Simulation summary

Task: estimate the PBE0-D3(BJ) result for the gas-phase reaction Hf(N(CH3)2)4 → HfH(N(CH3)2)3 + CH3NCH2.
Answer: TS imaginary mode frequency (absolute value) 129 cm-1, d(C–H) at the transition state for the bond being cleaved 2.206 Å, d(Hf–N) at the transition state for the bond being cleaved 2.414 Å and length of the forming Hf-H bond in the transition state 1.934 Å

Q: What does hybrid DFT (HSE06) give for the point defect Au(Ga) in zinc-blende GaP in F4̄3m, cubic (total spin moment of 2 μB in the 0 charge state and 1 μB in the -1 charge state) (remark: the spin is unsure; such values missed their lab check)?
A: The energy released on relaxing charge state 0 from the equilibrium geometry of charge state -1 to its own is 0.15 eV, the S_HR in charge state 0, from the geometry of charge state -1 is 9.4, the effective mode energy in charge state 0, one-dimensional 0/-1 configuration coordinate is 14 meV, the energy released on relaxing charge state -1 from the equilibrium geometry of charge state 0 to its own is 0.15 eV, the S_HR in charge state -1, from the geometry of charge state 0 is 9.3 and the effective mode energy in charge state -1, one-dimensional 0/-1 configuration coordinate is 14 meV.

Task: estimate the RPBE result for Si at the Σ3 (112)[1-10] symmetric tilt grain boundary in fcc Rh (one solute atom per 0.71 nm²) (remark: the same calculation in r2SCAN missed its lab check).
Answer: E_seg,min (from a bulk Rh substitutional site, negative if bound) -0.40 eV

Q: What does scalar-relativistic Hartree-Fock give for a neutral Mg atom interacting with a neutral Rb atom in vacuum (lowest electronic state found, relative to the separated-atom limit) (remark: not checked against measurements)?
A: The interatomic potential at 0.2 Å is 8478.0 eV, the interatomic potential at 0.25 Å is 5309.8 eV, the interatomic potential at 0.3 Å is 3471.0 eV, the interatomic potential at 0.35 Å is 2367.2 eV, the interatomic potential at 0.4 Å is 1684.2 eV and the interatomic potential at 0.45 Å is 1244.0 eV.